Computed values

Within r2SCAN, the (11-20) face of In4AlAs2Sb3 in No. 160 (6.8 Å film) is found to have an E_surf of 0.52 J/m2.
Within HSE06@PBE, the (010) surface of NaBiS2 in Fdd2 (8.8 Å film) is found to have an ionization potential (IP) of 5.37 eV.